Q: What does DFT-LDA give for GeSi2O6 (space group C222) (-1.5% uniaxial strain along [001])?
A: The elastic strain energy is 0.802 meV per atom and the axial stress under uniaxial loading (tensile positive) is -1.112 GPa.

Task: estimate the PET-OMAD-S (machine-learned potential) result for ordered W0.5Mo0.5N (space group P3m1, trigonal) (ε = +3.6% along [11-20], all other strain components zero).
Answer: elastic strain energy 20.71 meV per atom and axial stress under uniaxial loading (tensile positive) 18.12 GPa

Task: estimate the SevenNet-l3i5 (machine-learned potential) result for AgCu5I6 (space group Pm, monoclinic) (ε = +1.5% along [010], all other strain components zero).
Answer: elastic strain energy 1.097 meV per atom and axial stress under uniaxial loading (tensile positive) 0.794 GPa

Task: estimate the DFT (PBE) result for GaInO4Zn (space group R3m, rhombohedral) ([11-20] axis strained uniaxially by -0.5%).
Answer: elastic strain energy 0.169 meV per atom and axial stress under uniaxial loading (tensile positive) -0.747 GPa

Task: estimate the rigid-ion Morse (force field) result for K2NiF4-type O4SnSr2 (space group I4/mmm, tetragonal) (biaxially strained by +2.4% in the (100) plane, cell otherwise fixed).
Answer: elastic strain energy 13.42 meV per atom and ⟨σ∥⟩ (tension positive) 5.561 GPa

Q: What does optB88-vdW give for pyrite-type CdS2 (space group Pa-3) (+1% uniaxial strain along [111])?
A: The elastic strain energy is 0.437 meV per atom and the axial stress under uniaxial loading (tensile positive) is 0.650 GPa.

Task: estimate the DFT (PBE) result for a sheet of Bi3SbTe6 (-2.4% uniaxial strain along a shortest lattice vector).
Answer: elastic strain energy 3.410 meV per atom and uniaxial membrane stress (negative in compression) -1.324 N/m

Q: What does MACE-MPA-0 (machine-learned potential) give for a sheet of BiSbS3 (-0.8% biaxial strain in its plane)?
A: The elastic strain energy is 0.849 meV per atom and the average in-plane stress (tensile positive) is -0.617 N/m.

Q: What does DFT (PBEsol) give for HgO2Pt (space group P2_1/c, monoclinic) (ε = +2% along [010], all other strain components zero)?
A: The elastic strain energy is 1.917 meV per atom and the axial stress under uniaxial loading (tensile positive) is 2.436 GPa.

Task: estimate the DFT-LDA result for LiS2Sb (space group C2/c, monoclinic) ([010] axis strained uniaxially by +0.8%) (remark: doubtful).
Answer: elastic strain energy 0.303 meV per atom and axial stress under uniaxial loading (tensile positive) 0.634 GPa

Task: estimate the DFT-LDA result for Ba2NbO6Ru (space group P4/mmm, tetragonal) (-1.5% (110) biaxial strain) (remark: doubtful).
Answer: elastic strain energy 7.296 meV per atom and ⟨σ∥⟩ (tension positive) -5.957 GPa

Task: estimate the SevenNet-l3i5 (machine-learned potential) result for CoSiV (space group F-43m, cubic) (-2% (001) biaxial strain).
Answer: elastic strain energy 5.612 meV per atom and ⟨σ∥⟩ (tension positive) -3.185 GPa

Q: What does MACE-MPA-0 (machine-learned potential) give for CaHf2O5 (space group Cmcm, orthorhombic) (biaxially strained by +1.5% in the (001) plane, cell otherwise fixed)?
A: The elastic strain energy is 7.074 meV per atom and the ⟨σ∥⟩ (tension positive) is 5.010 GPa.

Task: estimate the rev-vdW-DF2 result for Ga2Ge2Te5 (space group R3m, rhombohedral) (biaxially strained by +1.5% in the (0001) plane, cell otherwise fixed).
Answer: elastic strain energy 3.760 meV per atom and ⟨σ∥⟩ (tension positive) 1.495 GPa

Q: What does DFT (PBEsol) give for Sn4Ge3Si5 (space group Cm) (+3% biaxial strain in the (100) plane)?
A: The elastic strain energy is 14.15 meV per atom and the ⟨σ∥⟩ (tension positive) is 2.815 GPa.

Q: What does PET-OMAD-S (machine-learned potential) give for PtNiSi2 (space group Pmc21) (-1.2% uniaxial strain along [010])?
A: The elastic strain energy is 0.886 meV per atom and the axial stress under uniaxial loading (tensile positive) is -1.853 GPa.

Q: What does DFT (PBE) give for double perovskite Ba2MgWO6 (space group Fm-3m) (-1.5% uniaxial strain along [001])?
A: The elastic strain energy is 1.565 meV per atom and the axial stress under uniaxial loading (tensile positive) is -2.344 GPa.

Q: What does DFT (PBEsol) give for ordered GaAs0.8Sb0.2 (space group Cm, monoclinic) ([010] axis strained uniaxially by -1.5%)?
A: The elastic strain energy is 1.794 meV per atom and the axial stress under uniaxial loading (tensile positive) is -1.629 GPa.

Task: estimate the PBE+D3(BJ) result for SnPtS2Se2 (space group Pm) (+3% biaxial strain in the (001) plane).
Answer: elastic strain energy 15.70 meV per atom and ⟨σ∥⟩ (tension positive) 3.938 GPa

Q: What does DFT (PBEsol) give for HfN5Nb2Zr2 (space group Cm, monoclinic) ([010] axis strained uniaxially by +1.5%) (remark: doubtful)?
A: The elastic strain energy is 2.972 meV per atom.

Task: estimate the rigid-ion Morse (force field) result for ordered Ba0.5Sr0.5TiO3 (space group I4mm, tetragonal) (+4.5% [001]/[100] shear strain) (remark: doubtful).
Answer: elastic strain energy 10.12 meV per atom and stress in shear 5.785 GPa

Q: What does CHGNet 0.3.0 (machine-learned potential) give for V2GaN (space group P63/mmc) (+1% uniaxial strain along [0001])?
A: The elastic strain energy is 0.294 meV per atom and the axial stress under uniaxial loading (tensile positive) is 0.809 GPa.

Q: What does DFT (PBEsol) give for Cd3SeTe2 (space group P3m1, trigonal) ([0001] axis strained uniaxially by +2%)?
A: The elastic strain energy is 2.164 meV per atom and the axial stress under uniaxial loading (tensile positive) is 1.112 GPa.

Q: What does r2SCAN meta-GGA give for B1 MgO (+1.5% (111) biaxial strain)?
A: The elastic strain energy is 5.264 meV per atom and the ⟨σ∥⟩ (tension positive) is 5.893 GPa.

Q: What does MACE-MPA-0 (machine-learned potential) give for willemite-II N4Si3 (-3% (111) biaxial strain)?
A: The elastic strain energy is 34.96 meV per atom and the ⟨σ∥⟩ (tension positive) is -19.85 GPa.

Q: What does PET-OMat-S (machine-learned potential) give for C2SiTi (space group Cm, monoclinic) (-0.8% (001) biaxial strain)?
A: The elastic strain energy is 1.501 meV per atom and the ⟨σ∥⟩ (tension positive) is -2.560 GPa.

Task: estimate the Stillinger-Weber (force field) result for ordered Cd0.25Zn0.75S0.75Te0.125Se0.125 (space group Pm, monoclinic) (+3% (100) biaxial strain).
Answer: elastic strain energy 17.57 meV per atom and ⟨σ∥⟩ (tension positive) 3.991 GPa

Task: estimate the DFT (PBEsol) result for a 2D form of OSn (uniaxial Δa/a0 = +3% at fixed transverse dimensions, with a the shortest lattice vector).
Answer: elastic strain energy 3.395 meV per atom and uniaxial membrane stress (negative in compression) 1.085 N/m

Task: estimate the DFT (PBEsol) result for alpha-BeO4S ([110] axis strained uniaxially by -3%).
Answer: elastic strain energy 2.350 meV per atom and axial stress under uniaxial loading (tensile positive) -1.593 GPa

Task: estimate the DFT (PBEsol) result for a 2D form of S6TiZr2 (uniaxially strained in-plane by +2.4%, normal to a shortest lattice vector).
Answer: elastic strain energy 4.844 meV per atom and uniaxial membrane stress (negative in compression) 1.756 N/m

Q: What does MACE-MPA-0 (machine-learned potential) give for ordered Hf0.5Zr0.5GeO4 (space group C2/m, monoclinic) ([010] axis strained uniaxially by +1.5%)?
A: The elastic strain energy is 2.188 meV per atom and the axial stress under uniaxial loading (tensile positive) is 4.063 GPa.

Q: What does SevenNet-l3i5 (machine-learned potential) give for rocksalt NSc (space group Fm-3m, cubic) (-1% (001) biaxial strain)?
A: The elastic strain energy is 3.130 meV per atom and the ⟨σ∥⟩ (tension positive) is -4.491 GPa.